Computed values

Within r2SCAN+U, In3VO7 [#14] is found to have a density of 6.02 g/cm^3 and a decomposition energy (negative if stable) of 102 meV per atom.

Mn2Fe4GeSi [#166] was studied in r²SCAN, where its cell volume per atom equals 11.7 A^3/atom.

Within r2SCAN+U+rVV10, Cu3SiO4 [#66] is found to have a largest atomic magnetic moment of 0.68 Bohr magnetons, a saturation magnetization of 0.00 T and a ferromagnetic stabilization energy relative to the lowest competing magnetic order of -18 meV per magnetic atom.

Within r2SCAN+rVV10, Mg4Sb2Te [#122] (remark: no self-trapped carrier was found) is found to have a self-trapped hole (STH) binding energy of 0.00 eV.